compound & space group & case & functional & result \\
\hline
antifluorite dirhodium phosphide & - & - & PBEsol with the coupling to phonons & electronic specific heat coefficient γ 2.56 mJ/(mol K²) \\
NaPoI & P4/nmm & wavelength: 633, thickness: 10 & PBE & lowest plasma energy ħω_p over all polarisations 0.03 eV; photon-energy span of the optically clear window above the lowest-lying plasmon mode 1.14 eV; R(633 nm) 66 %; quasi-static Q$_{LSPR}$ (−ε$_1$/ε$_2$) at 633 nm 7.65; L* colour parameter 85; red–green coordinate a* -1 \\
Ge$_2$Te$_3$I$_4$ & R$\bar{3}$m & - & r2SCAN+D4 & formation energy per atom -0.17 eV per atom \\
Tl$_2$SnAs$_2$Se$_6$ & P$\bar{3}$ & - & r²SCAN & electron DOS mass 0.40 m0; lightest principal electron mass 0.36 m0; maximum directional electron effective mass 0.42 m0; interband spacing to the next-higher band at the electron band edge 1.26 eV; hole DOS mass 3.57 m0; lowest hole effective mass in any crystal direction 0.79 m0 \\